First-principles data

With r2SCAN meta-GGA, we obtain for Au2MgPt5 (I4/mmm) an average Bader charge of Mg of 1.66 e, an average Bader charge of Pt of -0.34 e and an average Bader charge of Au of 0.02 e. With r2SCAN meta-GGA, we obtain for Ca4Ni4Si3 (Cmcm) a 3d orbital population per Ni atom (occupied states) of 9.0, an occupied Ni 3d band center relative to the Fermi level of -2.00 eV, a 3p orbital population per Si atom (occupied states) of 3.7 and an occupied Si 3p band center relative to the Fermi level of -2.81 eV. With r2SCAN meta-GGA, we obtain for La4Ti5Te3O24 (P1) a 5s orbital population per Te atom (occupied states) of 1.0, a mean energy of the filled tellurium 5s states measured from the valence band edge of -9.37 eV, a 5p orbital population per Te atom (occupied states) of 1.4, a mean energy of the filled tellurium 5p states measured from the valence band edge of -5.89 eV, a 2p orbital population per O atom (occupied states) of 4.9 and a mean energy of the filled oxygen 2p states measured from the valence band edge of -3.17 eV. With r2SCAN meta-GGA, we obtain for Cu2Ni5Sb (I4/mmm) a N(EF) including spin-orbit coupling of 0.64 per eV per atom.